Computed values

At the r²SCAN level, the (010) surface of Ba2Zn2PAsO (space group Cm) (4.0 Å film) shows an E_vac − E_VBM of 3.32 eV. According to HSE06, the (100) surface of SnSeTe (space group C2/m) (5.8 Å film) has an E_vac − E_VBM of 5.61 eV. According to HSE06, the (010) surface of CdZn3Te4 (space group Cm) (6.5 Å film) has an E_vac − E_VBM of 5.74 eV. At the r²SCAN level, a (010) film of ordered Hg0.75Zn0.25S (about 8 Å thick, orientation given in the ordered crystal's axes, with tellurium in place of the outermost sulfur) shows an E_vac − E_VBM of 5.15 eV. At the GGA-PBEsol level, a (010)-oriented monoclinic Sr4SbBr5 surface (space group C2/m, No. 12) (d_slab = 9.2 Å) shows an E_vac − E_VBM of 3.84 eV. According to LDA, a (100)-oriented tetragonal ordered NaBr0.2I0.8 surface (space group I4/mmm, No. 139) (d_slab = 9.0 Å) has an E_vac − E_VBM of 5.85 eV. According to LDA, a (100)-oriented tetragonal Hg5S2Se2Te surface (space group I-4m2, No. 119) (d_slab = 8.7 Å) has an E_vac − E_VBM of 5.31 eV. According to SCAN+rVV10, the (11-20) surface of InB2P2As (space group P3m1) (3.5 Å film) has an E_vac − E_VBM of 5.71 eV. According to HISS, a (100)-oriented orthorhombic ordered PbSe0.5Te0.5 surface (space group Pmn21, No. 31) (d_slab = 11.4 Å) has an E_vac − E_VBM of 5.02 eV. At the GGA-PBEsol level, a (010)-oriented monoclinic MgCd3S2Te2 surface (space group Cm, No. 8) (d_slab = 6.5 Å) shows an E_vac − E_VBM of 5.59 eV. According to r²SCAN, a (010)-oriented monoclinic Ba2N2F surface (space group C2/c, No. 15) (d_slab = 8.2 Å) has an E_vac − E_VBM of 1.25 eV. According to GGA-PBEsol, the (001) surface of Pb2STe (space group C2/m) (21.5 Å film) has an E_vac − E_VBM of 4.08 eV. According to LDA, the (110) surface of BaZnO2 (space group Pna21) (9.6 Å film) has an E_vac − E_VBM of 3.10 eV. According to rVV10, a sheet of In7GaSe8 (space group Cm) (1 layer) has an E_vac − E_VBM of 6.03 eV. According to r²SCAN, a sheet of orthorhombic Pd2S3 (space group Pmmn, No. 59) (2L) has an E_vac − E_VBM of 5.13 eV. According to HSE06, a (010)-oriented orthorhombic SnZrS3 surface (space group Pnma, No. 62) (d_slab = 3.7 Å) has an E_vac − E_VBM of 6.73 eV.